adsorbed bismuth cluster of 6 atoms on clean MgO(100), lowest flat-lying form
functional: r²SCAN+rVV10
remark: the flat form isn't level
shortest Bi-Bi distance in the cluster: 2.88 Å
distance to the nearest surface O atom: 2.47 Å
Q_Bader of the cluster: -0.23 e
cluster net spin magnetic moment from Hirshfeld analysis: 0.1 Bohr magnetons
metal–support adhesion energy of the whole cluster, with the free cluster held in its adsorbed shape (positive if bound): 2.22 eV